Computed values

## Hf3ZrRh2 [P4mm]
optB88-vdW results
density of states within about 0.4 eV of the Fermi energy: 0.793 states/eV per atom

## LaWN2 [P4/mmm]
PET-OMat-S (machine-learned potential) results
volume: 14.5 A^3/atom

## YCd2AsO6 [R3]
r2SCAN results
static relative permittivity: 19.6

## VFe4AlGe2 [R-3m], on the lattice of VFe4AlSi2
r2SCAN results
mean nearest-neighbour distance: 2.389 Å
⟨dNN⟩ (Ge site, 8-fold coordination): 2.402 Å